Simulation summary

compound & symmetry & theory & mean imaginary part of the interband dielectric function from 800 to 2500 nm \\
\hline
Cu7Ag & Cmmm & DFT (r2SCAN) & 4.2 \\
Ag$_4$Te$_3$ & Fd$\bar{3}$m & r2SCAN+rVV10 & 28 \\
SnZnLaH & P4/nmm & DFT (r2SCAN) & 24 \\
GaTi$_4$GeN$_2$ & P$\bar{6}$m2 & DFT (r2SCAN) & 37 \\